## bare Ir(111), recoil ejection of Ir from the surface, kick 25° from the outward normal at a random open azimuth to the Ir atom, which has 9 Ir-Ir bonds to the surface and is outermost, 0.76 nm² cell at 0 K, one trajectory after a recoil of 12.25 eV
r2SCAN molecular dynamics results
atomic-sphere-projected spin magnetic moment of the iridium at 162.77 fs into the trajectory: 2.35 μB
atomic-sphere-projected spin magnetic moment of the iridium at 217.99 fs into the trajectory: 2.48 μB
atomic-sphere-projected spin magnetic moment of the iridium at 305.66 fs into the trajectory: 2.53 μB